DFT-PBE gives a two-dimensional (2D) nanosheet of HfTe₅ (biaxial in-plane strain ε = -1.5%) a work function φ of 4.29 eV.
DFT (LDA) predicts that a two-dimensional (2D) nanosheet of NiSBr has a work function φ of 5.52 eV.
DFT-PBE gives a two-dimensional (2D) nanosheet of ordered TaSe₁.₅S₀.₅ a work function φ of 4.70 eV.
DFT-PBEsol gives a two-dimensional (2D) nanosheet of TiS₂ (remark: doubtful) a work function φ of 5.71 eV.